With hybrid DFT (HSE06), we obtain for a substitutional Ca impurity at the C site in 4H-SiC (P6_3mc, no. 186) (4H polytype, hexagonal (h) C site, charge +3, 1 unpaired electron, Ca relaxed off the site) (remark: rough, as its electronic state depends on the k-points) a minimum principal value of the onsite force-constant tensor Φ_ii of the calcium atom of 5.0 eV/Å², an intermediate principal on-site spring constant k_mid of calcium of 14.4 eV/Å² and an on-site force constant of Ca along the stiffest direction of 21.8 eV/Å². With r2SCAN+rVV10//rev-vdW-DF2, we obtain for the reaction vtms* → Si(CH3)2(CHCH2)* + CH3* on Al/Cu-terminated η2-CuAl(001) (axes b < c < a) (vtms: vinyltrimethylsilane, SiC5H12) (remark: not checked against measurements) a ΔE of reaction with adsorbates at infinite separation of -0.08 eV.